Q: What does rev-vdW-DF2 give for substitutional Cu at the Ni site 4.0 Å below the Ni/Si-terminated NiSi(111) surface (indices refer to a cell with b < a < c)?
A: The height of Cu above the clean surface's top atoms is -3.95 Å, the displacement of Cu from the lattice site is 0.04 Å, the distance from Cu to the nearest Si is 2.33 Å, the distance from Cu to the nearest Ni is 2.63 Å, the Bader charge of Cu is -0.26 e and the largest displacement of a host atom is 0.07 Å.

Task: estimate the r2SCAN result for an O atom (bonded to 3 In; 2.69 Å from the defect) at an O vacancy (charge +2; the missing O was bonded to 4 In; nearest metals In at 2.1 Å, In at 2.4 Å, In at 2.5 Å, In at 2.6 Å and Zn at 3.7 Å) in amorphous multicomponent oxide with In, Ga and Zn cations in a mole ratio of 5:1:3 (remark: such values missed their lab check; a learned potential made the glass).
Answer: quadrupole coupling C_Q of ¹⁷O 5.04 MHz and field-gradient asymmetry η 0.35

Task: estimate the LDA result for polar orthorhombic (Pca21) Hf0.5Zr0.5O2 with B on 12.5% of the cation sites and compensating vacancies on 3.12% of the O sites (stress-free, one quasi-random Hf14Zr14B4O62 cell).
Answer: mean static permittivity (at fixed strain) 21.7, static permittivity along the long axis a (at fixed strain) 18.8, static permittivity along b (at fixed strain) 21.8 and static permittivity along the polar axis c (at fixed strain) 24.7

Task: estimate the harmonic transition-state theory on optB88-vdW//rev-vdW-DF2 result for H abstraction from adsorbed BH2OC(CH3)(CHC(CH3)(O)), giving BHOC(CH3)(CHC(CH3)(O))* + H*, on Ir(111) (remark: the same calculation in rev-vdW-DF2 missed its lab check on barriers; the barrier may be far too high, as the path may not begin at the reactant's lowest pose; an earlier saddle may be higher).
Answer: log10 of the forward rate constant in s⁻¹ (200 °C) 10.0, log10 of the forward rate constant in s⁻¹ (300 °C) 10.5, log10 of the forward rate constant in s⁻¹ (400 °C) 10.9, log10 of the backward rate constant in s⁻¹ (300 °C, per site at unit coverages) 8.8 and log10 of the reaction probability per collision from the gas (300 °C) 0.0